Calculated properties

RbAgCdSe2 (I-4m2); MS-PBEl (remark: doubtful: it includes the strain energy of another functional's geometry); formation energy -0.67 eV/atom
Pd2AlCu (Pmma), 2 + 2 superlattice; DFT (r2SCAN); formation energy -0.61 eV/atom
LiTlCl4 (No. 12); vdW-DF3-opt1; formation energy -1.24 eV/atom
rock-salt InN; DFT (r2SCAN); formation energy 0.07 eV/atom; vs lab value: InN (wurtzite, P63mc): formation enthalpy = -4.6 kcal/mol (298 K)